Calculated properties

Pb(111) [Fm-3m]/K2PtCl6(111) [Fm-3m] | r2SCAN+rVV10 with HSE06 band edges (remark: this method failed a lab check: a barrier's change between two metals on one substrate) | electron barrier: 0.458 eV | hole barrier: 2.47 eV
P-3m1 Sc2C(0001) on P42/mbc PdSe(001) | r2SCAN+rVV10 with HSE06 band edges (remark: this method failed a lab check: a barrier's change between two metals on one substrate) | electron barrier: 0.141 eV | hole barrier: 0.767 eV